cyclo[CH₂CHCHCHCHCH]* → C₆H₆* + H* on Rh(211) by harmonic transition-state theory on RPBE//rev-vdW-DF2 → log10 of the forward rate constant in s⁻¹ (200 °C) 8.7, log10 of the forward rate constant in s⁻¹ (300 °C) 9.5, log10 of the forward rate constant in s⁻¹ (400 °C) 10.1, log10 of the backward rate constant in s⁻¹ (300 °C, per site at unit coverages) 4.0
cubic ruthenium aluminide (space group Pm3̄m), Ti on Al's site at the top of the slip by [001] on (110) by RPBE on r2SCAN geometries (remark: not checked against measurements; the reference site may not be converged; the straight path's top, though a path that relaxes sideways is lower) → segregation energy (on the site nearest the fault plane, negative if bound) 0.479 eV, segregation energy (on the lowest site near the fault, negative if bound) -0.012 eV
pair of neutral Be and Ba atoms in vacuum, lowest state found, positive when the dipole vector (− to +) points toward Ba by scalar-relativistic r2SCAN → dipole moment (2.6 Å apart) 8.06 D
monoclinic IGZO (space group P2/m), Pt(Ga) center, Ga and Zn ordered in rows, charge 0, spin 1/2, about Cs symmetry, nucleus: O with 2 Ga at 1.88 to 2.15 Å and 2 Zn at 1.99 Å, 3.61 Å from the atom with the most spin by hybrid DFT (HSE06) → isotropic ¹⁷O hyperfine coupling a -8.61 MHz, axial ¹⁷O hyperfine coupling b (A∥ = a + 2b) -1.34 MHz, net spin on the atom (in its Voronoi cell) 0.010 electrons, net s spin on the atom (in its PAW sphere) 0.001 electrons, net p spin on the atom (in its PAW sphere) 0.006 electrons